Computed values

gas-phase reaction HfCpEt3 → HfCpHEt2 + C2H4; ωB97M-V//PBE0-D3(BJ) (remark: not checked against measurements); reaction enthalpy at 298 K 116.0 kJ/mol; Gibbs energy of reaction at 298 K and 1 bar 77 kJ/mol; Gibbs energy of reaction at 500 K and 1 bar 47 kJ/mol; Gibbs energy of reaction at 700 K and 1 bar 18 kJ/mol
gas-phase reaction Zn(NMe2)2 + H2O → Zn(NMe2)(OH) + HNMe2; ωB97M-V//PBE0-D3(BJ) (remark: not checked against measurements); reaction enthalpy at 298 K -26.8 kJ/mol; Gibbs energy of reaction at 298 K and 1 bar -36 kJ/mol; Gibbs energy of reaction at 500 K and 1 bar -45 kJ/mol; Gibbs energy of reaction at 700 K and 1 bar -53 kJ/mol
gas-phase reaction RuCp2 → RuCp + Cp; ωB97M(2)//PBE0-D3(BJ) (remark: not checked against measurements; far from the other functionals); reaction enthalpy at 298 K 628.8 kJ/mol
gas-phase formation of Y(SiH₃)Cl₂ and SiH₃Cl from YCl₃ and Si₂H₆ by silylation; CCSD(T)//ωB97X-D3(BJ) (remark: not checked against measurements); reaction enthalpy at 298 K 140.5 kJ/mol
bimolecular gas-phase addition step HI + MoO₂Cl₂ → MoO(OH)Cl₂I; PW6B95-D3(BJ)//ωB97X-D3(BJ) (remark: not checked against measurements); reaction enthalpy at 298 K -2.5 kJ/mol
gas-phase reaction Zr(MeCp)2Me(OMe) + H2O → Zr(MeCp)Me(OH)(OMe) + MeCpH; r2SCAN-D4//PBE0-D3(BJ) (remark: not checked against measurements); reaction enthalpy at 298 K 17.4 kJ/mol
the gas-phase ligand exchange NbBr5 + Zn(C2H5)2 → Nb(C2H5)Br4 + Zn(C2H5)Br; ωB97M-V//ωB97X-D3(BJ) (remark: not checked against measurements); reaction enthalpy at 298 K -77.3 kJ/mol; Gibbs energy of reaction at 100 °C and 1 bar -78.3 kJ/mol; Gibbs energy of reaction at 200 °C and 1 bar -78.8 kJ/mol; Gibbs energy of reaction at 300 °C and 1 bar -79.4 kJ/mol; Gibbs energy of reaction at 400 °C and 1 bar -80.0 kJ/mol
the gas-phase reaction Sc(Me-amd)Cp2 → ScCp2 + Me-amd, Me-amd: N,N'-dimethylacetamidinate; RPBE//PBE0-D3(BJ) (remark: not checked against measurements); reaction enthalpy at 298 K 343.6 kJ/mol
homogeneous gas reaction in which CuCl and Al(CH₃)₃ swap ligands to yield Cu(CH₃) and Al(CH₃)₂Cl; ωB97M-V//ωB97X-D3(BJ) (remark: not checked against measurements); reaction enthalpy at 298 K -26.0 kJ/mol; Gibbs energy of reaction at 100 °C and 1 bar -27.9 kJ/mol; Gibbs energy of reaction at 200 °C and 1 bar -28.7 kJ/mol; Gibbs energy of reaction at 300 °C and 1 bar -29.4 kJ/mol; Gibbs energy of reaction at 400 °C and 1 bar -30.2 kJ/mol
protolytic elimination of H₂ from SiH₂I₂ + HCOOH to form SiHI₂OCHO in the gas phase; CCSD(T)//ωB97X-D3(BJ); reaction enthalpy at 298 K -72.5 kJ/mol
gas-phase formation of SiH₃SiCl₃ and HN(CH₃)₂ from SiH₃N(CH₃)₂ and SiHCl₃ by silylation; CCSD(T)//ωB97X-D3(BJ) (remark: not checked against measurements); reaction enthalpy at 298 K 48.4 kJ/mol
gas-phase reaction Rh(iPr-amd)3 + NH3 → Rh(NH2)(iPr-amd)2 + HiPr-amd, iPr-amd: N,N'-diisopropylacetamidinato; r2SCAN-D4//PBE0-D3(BJ) (remark: not checked against measurements); reaction enthalpy at 298 K 121.8 kJ/mol
gas-phase reaction Al(CH3CH(CH2)CH3)2(MeCp) → Al(CH3CH(CH2)CH3)(CH3CHCH2)(MeCp) + CH3; r2SCAN+rVV10//PBE0-D3(BJ) (remark: not checked against measurements); reaction enthalpy at 298 K 295.1 kJ/mol
Ni(CO)₃ + H₂O → NiH(OH)(CO)₃ (gas phase, oxidative addition); r2SCAN-D4//ωB97X-D3(BJ) (remark: the same calculation in ωB97M-V missed its lab check on transition metals' reaction enthalpies); reaction enthalpy at 298 K 124.7 kJ/mol
gas-phase reaction ZnI2 → ZnI + I; ωB97M(2)//PBE0-D3(BJ); reaction enthalpy at 298 K 313.5 kJ/mol
the gas-phase reaction Ag(NEtMe) → Ag(NHMe) + C2H4; r2SCAN-D4//PBE0-D3(BJ) (remark: not checked against measurements); reaction enthalpy at 298 K 92.8 kJ/mol
the gas-phase abstraction PtCl2(CO)2 + H → PtCl(CO)2 + HCl; r2SCAN-D4//ωB97X-D3(BJ) (remark: the same calculation in ωB97M-V missed its lab check on transition metals' reaction enthalpies; strong spin-orbit coupling is left out); reaction enthalpy at 298 K -102.5 kJ/mol
gas-phase reaction In(NiPr2)3 → InH(NiPr2)2 + iPrN=CMe2; ωB97M-V//PBE0-D3(BJ) (remark: not checked against measurements); reaction enthalpy at 298 K 67.5 kJ/mol; Gibbs energy of reaction at 298 K and 1 bar 2 kJ/mol; Gibbs energy of reaction at 500 K and 1 bar -44 kJ/mol; Gibbs energy of reaction at 700 K and 1 bar -90 kJ/mol
gas-phase reaction Sr(NEtMe)2 → SrH(NEtMe) + MeN=CHMe; PBE0-D3(BJ) (remark: not checked against measurements); reaction enthalpy at 298 K 158.5 kJ/mol; reaction entropy at 298 K and 1 bar 186 J/(mol K)
Ir(acac)(CO)₂ + SiH₂Cl₂ → IrCl(CO)₂ + SiH₂ClOC(CH₃)(CHC(CH₃)(O)) (ligand exchange, gas phase), acac: acetylacetonate; PBE0-D3(BJ)//ωB97X-D3(BJ) (remark: not checked against measurements); reaction enthalpy at 298 K 98.2 kJ/mol
gas-phase reaction BiH2(OMe) → BiH + MeOH; ωB97M(2)//PBE0-D3(BJ) (remark: not checked against measurements; spin-orbit coupling is treated only roughly); reaction enthalpy at 298 K 4.6 kJ/mol
the gas-phase reaction MoF4 + NH3 → MoF3(NH2) + HF; ωB97M(2)//PBE0-D3(BJ) (remark: not checked against measurements); reaction enthalpy at 298 K 37.9 kJ/mol
the gas-phase ligand exchange CuI + BH3 → CuH + BH2I; r2SCAN-D4//ωB97X-D3(BJ) (remark: not checked against measurements); reaction enthalpy at 298 K 75.2 kJ/mol
gas-phase reaction AsH2(OSiMe3) → AsH + SiMe3(OH); ωB97M(2)//PBE0-D3(BJ) (remark: not checked against measurements); reaction enthalpy at 298 K 139.2 kJ/mol